* La₂RhCuGe₂ (P6̄m2): r2SCAN ρλ along the worst axis 28.4 ×10⁻¹⁶ Ω m²
* Cu₃Si (tricopper silicide) (P6₃/mmc): r2SCAN ρλ along the worst axis 10.2 ×10⁻¹⁶ Ω m²
* RhAg2Zn3 (Cmmm): r2SCAN ρλ along the worst axis 16.2 ×10⁻¹⁶ Ω m²
* WC-type MoN (P-6m2): r2SCAN ρλ along the worst axis 6.10 ×10⁻¹⁶ Ω m²
* LaPd₂PtSi (I4mm): r2SCAN ρλ along the worst axis 17.7 ×10⁻¹⁶ Ω m²
* Ag3Al (Imm2): r2SCAN ρλ along the worst axis 12.7 ×10⁻¹⁶ Ω m²
* La₂RhIrGe₄ (Amm2): r2SCAN ρλ along the worst axis 53.6 ×10⁻¹⁶ Ω m²
* V2Ni2Rh (C2/m): r2SCAN ρλ along the worst axis 23.6 ×10⁻¹⁶ Ω m²
* MgHf2Pd3 (P-3m1): r2SCAN ρλ along the worst axis 14.1 ×10⁻¹⁶ Ω m²
* Au3Ga (Cmcm): r2SCAN ρλ along the worst axis 15.9 ×10⁻¹⁶ Ω m²
* HfPd₅Al (P4/mmm): r2SCAN ρλ along the worst axis 28.7 ×10⁻¹⁶ Ω m²
* Ti3Co2 (P4/mmm): r2SCAN ρλ along the worst axis 19.3 ×10⁻¹⁶ Ω m², transport spin polarization P_t 37 %
* Mg₂CuZn (Cmcm): r2SCAN ρλ along the worst axis 23.8 ×10⁻¹⁶ Ω m²
* Ti₄Pd₂In₅ (P2/m): r2SCAN ρλ along the worst axis 82.3 ×10⁻¹⁶ Ω m²
* NiCu3Ga (Cmcm): r2SCAN ρλ along the worst axis 11.9 ×10⁻¹⁶ Ω m²
* Mg₂HfFeRh₄ (P4/mmm): r2SCAN ρλ along the worst axis 30.1 ×10⁻¹⁶ Ω m², transport spin polarization P_t 39 %
* Zr8Co2Pt (C2/m): r2SCAN ρλ along the worst axis 26.5 ×10⁻¹⁶ Ω m²
* Cu5Au4Zn (C2/m): r2SCAN ρλ along the worst axis 10.1 ×10⁻¹⁶ Ω m²
* Ca2Y2Pt3 (R-3m): r2SCAN ρλ along the worst axis 21.8 ×10⁻¹⁶ Ω m²
* Y₅AuAl₄ (P4/mmm): r2SCAN ρλ along the worst axis 64.7 ×10⁻¹⁶ Ω m²
* Sc₄FeIn (C2/c): r2SCAN ρλ along the worst axis 31.9 ×10⁻¹⁶ Ω m², transport spin polarization P_t -33 %
* Mg₂InBi₂ (P4/mbm): r2SCAN+rVV10 ρλ along the worst axis 33.0 ×10⁻¹⁶ Ω m²
* ScHfCu2Al4 (Amm2): r2SCAN ρλ along the worst axis 23.9 ×10⁻¹⁶ Ω m²
* HfNbAs (Pnma): r2SCAN ρλ along the worst axis 25.7 ×10⁻¹⁶ Ω m²